Calculated properties

Within PBEsol, the (10-10) surface of Li5Bi (R32) (4.5 Å film) is found to have a work function of 2.31 eV.

A freestanding sheet of monoclinic Hf₃SSe₃Te₂ (Cm) (2 layers) was studied in rev-vdW-DF2, where its work function equals 5.07 eV.